First-principles data

When Sn2TiO4 in P42/mbc is calculated with DFT-PBEsol, the me* is 1.22 m₀.